Simulation summary

crystal & symmetry & theory & electronic permittivity by r2SCAN & experiment \\
\hline
Li3Zn2SbO6 & No. 12 & r2SCAN & 3.55 & - \\
silver copper indium sulfide (AgCuIn2S4) & No. 82 & r2SCAN & 8.07 & - \\
chalcopyrite LiInS2 & - & r2SCAN & 4.61 & - \\
alpha-MoO3 & No. 62 & r2SCAN & 4.96 & electronic permittivity 5 (300 K, average over directions) \\